Calculated properties

## Σ17 (530)[001] symmetric tilt grain boundary in CsCl-type NiAl
r2SCAN results
remark: not checked against measurements
grain boundary energy (γgb): 1.209 J/m^2
interface excess volume per area: 0.32 Å

## OH⁻-induced splitting of AlF₂(H₂O)-OAl(OH)₂(H₂O) (Al₂O₃ model cluster) at its Al–O bond under aqueous conditions, with 3 extra water molecules treated explicitly, 1 mol L⁻¹ etchant, via hydrolysis
PBE0-D3(BJ)/SMD//B3LYP-D4 results
remark: this method missed its lab check; the change with temperature is unreliable; the metal has fewer neighbors than in many solids, so may react far more easily than its film; the metal may hold too few waters; ωB97M-V's barriers on metals are below measured ones; forms with a further bridge, which can be much lower, were left out
lg(k/s⁻¹) per bond from Eyring theory at 80 °C and c(etchant) = 1 mol/L: 9.8

## diamond cubic Si (Fd-3m, cubic), substitutional bromine, q = +1, no scattering by free electrons or holes
r2SCAN + T-matrix and Boltzmann transport results
remark: this method missed its lab check on dopants that give free carriers; rough, as it's largely extrapolated to long waves; rough, as its electronic state depends on the k-points
300 K lattice thermal conductivity at a defect density of 1E21 cm-3: 20.7 W m⁻¹ K⁻¹

## non-crystalline Ga₂O₃, O atom (bonded to 3 Ga; 2.29 Å from the defect) at an O vacancy holding one H (charge +1; as H on metal; the missing O was bonded to 3 Ga; nearest metals Ga at 1.8 Å, Ga at 1.9 Å, Ga at 2.4 Å, Ga at 3.3 Å and Ga at 3.6 Å)
HSE06 on r2SCAN geometries results
remark: such values missed their lab check; a learned potential made the glass
C_Q(¹⁷O): 6.26 MHz

## N-precovered (10.9 nm⁻²), Al-terminated θ-CuAl₂(001) with adsorbed Al(CH₃)₂Cl, A = 1.46 nm²
r2SCAN+rVV10//rev-vdW-DF2 results
remark: the same calculation in rev-vdW-DF2 missed its lab check on clean surfaces; the surface itself rearranges; may include a further rebuilding of the surface
adsorption energy, with more negative values meaning stronger binding: -2.47 eV

## (101) face of alpha-cristobalite SiO₂ carrying 4.9 hydroxyls per square nanometre as single silanols, O atom (in C2H6AlO3; bonded to O and C; accepting an H bond from O) of the adsorbed product of the step O-AlMe2* + O3 → O-AlMe(CH2-OOOH)* (earlier: AlMe3 monomer binds at O-H and loses Me as CH4), θ = 0.61 nm⁻²
r2SCAN+rVV10 results
remark: the product may have lower forms
O–O bond length: 1.43 Å
d_O-C: 1.46 Å
H-to-acceptor distance in the hydrogen bond received from oxygen: 1.88 Å
perpendicular height above the outermost heavy atom of the adsorbate-free substrate: 2.1 Å

## amorphous 2:1:1 indium-gallium-zinc oxide, Ga atom (bonded to 4 O; 2.43 Å from the defect) at an O vacancy holding one H (charge +1; as H on metal; the missing O was bonded to 1 In and 2 Ga; nearest metals In at 1.9 Å, Ga at 2.4 Å, Ga at 2.7 Å, Zn at 3.2 Å and Zn at 3.3 Å)
r2SCAN results
remark: such values missed their lab check; a learned potential made the glass
⁷¹Ga NMR quadrupolar coupling parameter C_Q: 30.5 MHz
electric field gradient asymmetry parameter: 0.84

## amorphous InGaZnO₄ with a low mass density of 5.24 g cm⁻³, Ga atom (bonded to 5 O; 3.62 Å from the defect) at an O vacancy holding one H (charge -1; as H on metal; the missing O was bonded to 1 Ga and 2 Zn; nearest metals Zn at 1.6 Å, Ga at 1.7 Å, Zn at 2.1 Å, Zn at 2.8 Å and Zn at 3.7 Å)
r2SCAN results
remark: such values missed their lab check; a learned potential made the glass; it may ionize in a larger cell; metals trap two of the electrons, and in HSE06 such forms are almost never as stable as charge +1
⁷¹Ga NMR quadrupolar coupling parameter C_Q: -10.2 MHz
electric field gradient asymmetry parameter: 0.64

## clean MgO(100) surface, O atom (bonded to 2 H, and to Mg of the surface; donating an H bond to O) of intact adsorbed H2O, θ = 0.71 nm⁻²
HSE06 ΔSCF on r2SCAN+rVV10 geometries results
remark: not checked against measurements
ΔBE(O 1s) vs. gas-phase H₂O (reference O bonded to 2 H): -2.01 eV

## a-InZnO (In:Zn = 1:3), Zn atom (bonded to 4 O at 1.90 to 2.05 Å) (the higher in coupling of 2 such), quenched, defect-free, sample ID 3
LAK on r2SCAN geometries results
remark: such values missed their lab check; a learned potential made the glass; the sign means little, as η is near 1
⁶⁷Zn quadrupolar coupling constant C_Q: 16.8 MHz

## bare W(110), reaction C4H11OSi* → CH3* + C3H8OSi* at a full inhibitor layer of methoxytrimethylsilane (bound by SiMe3(OMe) → SiC4H11O* + ½ H2; 2.7 per nm²), 1.48 nm² cell
r2SCAN+rVV10 results
remark: other bonds change too; some of the layer's molecules broke further as it was packed
dTS(O–C) of the bond cleaved in the reaction: 1.95 Å
TS imaginary frequency (lower bound): 746 cm^-1
zero-point energy correction to the activation energy: -0.12 eV

## gas-phase dissociation SiMe2(OMe)⁺ → SiMe2 + OCH3⁺ (rearranged)
ωB97M-V//ωB97X-D3(BJ) results
remark: not checked against measurements
reaction energy for dissociation at 0 K: 4.93 eV

## deprotonation of [Zn(OH)₂(H₂O)₃] in water to give [Zn(OH)₃(H₂O)]⁻, H₂O and H⁺
PBE0-D3(BJ)/SMD//B3LYP-D4 with 12 explicit outer waters results
remark: the same calculation in ωB97M-V/SMD missed its lab check; the method's mean absolute error on like measurements is 2.2 log units
ionisation constant pKa at 25 °C: 7.1

## amorphous HfO₂ surface bearing 6.7 OH groups per nm², reaction C3H9Si* + H2 → C3H10Si + H* at a full inhibitor layer of (dimethylamino)trimethylsilane (bound by SiMe3(NMe2) + H* → SiC3H9* + C2H7N; 2.5 per nm²), supercell area of 1.19 nm²
ωB97M-V//r2SCAN+rVV10 results
remark: r2SCAN+rVV10 missed its lab check on layers' densities and losses; one patch of a glass that a learned potential made
activation barrier from the adsorbed state: 2.45 eV
saddle-point energy relative to the isolated reactants: 2.30 eV
ΔE_rxn (separated reactants → adsorbed products): 0.76 eV
reaction energy from the separated reactants to the separated products: 1.34 eV
byproduct desorption energy, E_des: 0.58 eV

## BF3 adsorbed on Ru(0001)
optB88-vdW//rev-vdW-DF2 results
remark: the same calculation in rev-vdW-DF2 missed its lab check on binding energies
adsorption free energy in the harmonic approximation at 200 °C and 10 Pa: 0.76 eV
adsorption free energy in the harmonic approximation at 300 °C and 10 Pa: 0.96 eV
adsorption free energy in the harmonic approximation at 400 °C and 10 Pa: 1.16 eV

## Al-doped anatase TiO₂ with 2 Al substituting for Ti and 1 oxygen vacancy per 8 formula units, single quasirandom supercell with P-1 symmetry at zero stress, a ≤ b along the ideal anatase axes
PBEsol on r2SCAN+rVV10 geometries results
remark: this method missed its lab check; the anatase cell is partly reconstructed
electronic dielectric constant along a: 5.52
high-frequency relative permittivity ε∞ in the b direction: 5.54
cc component of the high-frequency dielectric tensor ε∞: 5.57